A neutral S interstitial in KLuS2 in R-3m (28-atom supercell, elemental reference states) was studied in WC (remark: doubtful: it includes the strain energy of another functional's geometry), where its energy of formation equals 1.2 eV.
ordered Si0.5Ge0.5 in P3m1 was studied in HSE06@PBE, where its computed smallest direct gap equals 1.416 eV.
Ga3AlPAs3(11-20) in R3m (d_slab = 9.9 Å) was studied in PBEsol, where its surface energy per unit area equals 0.8 J/m2.
Sr3SnHfTiO9 in Amm2 was studied in PBEsol, where its formation enthalpy equals -3.0 eV atom⁻¹.
Within PBE, Zn2SiO4-II is found to have a computed widest gap in the density of states around E_F of 2.809 eV and a computed energy gap between occupied and unoccupied states of 2.809 eV. Experimentally, Zn2SiO4 (willemite, R-3) has a band gap of 5.4 eV.
A substitutional Si impurity at the Ga site in CuPt-type In0.5Ga0.5As (1 of 7 replaced) was studied in PBE (remark: doubtful: it includes the strain energy of another functional's geometry), where its ΔE_sub equals 1.2 eV.
Within HSE06@PBE, a (110) film of Si2N2O (about 9 Å thick) is found to have a computed electronic band gap of 5.2 eV.
A neutral missing W atom (site 2 of 2) in ordered W0.75Mo0.25S2 in P-6m2 (supercell size: 48 atoms) was studied in PBE+D3(BJ), where its average outward movement of the atoms coordinating the defect site equals -0.002 Å and its maximum displacement of a host atom from its unrelaxed position equals 0.077 Å.
The (0001) surface of alpha-quartz SiO2 in P3221 (9.1 Å film) was studied in PBE (remark: doubtful: it includes the strain energy of another functional's geometry), where its surface energy per unit area equals 2.2 J/m2. Experimentally, SiO2 (quartz, P3121) has a mean surface energy of 0.78 J/m² (powder).
Within r2SCAN, a substitutional Sn impurity at the Al site (next to 8 Al and 4 Cu) in CuAl3 in C2/m (1 of 27 replaced) (remark: doubtful: it includes the strain energy of another functional's geometry) is found to have a ΔE_sub of 1.0 eV.
A substitutional Y impurity at the Zr site in ZrWC in P3m1 (1 of 9 replaced) was studied in PBE, where its density of electronic states g(E) within roughly 0.4 eV on either side of the Fermi level equals 0.619 states/eV per atom.
Within SevenNet-l3i5 (machine-learned potential), LuYIr6B3C in P-6m2 is found to have an atomic volume of 13 Å³/atom.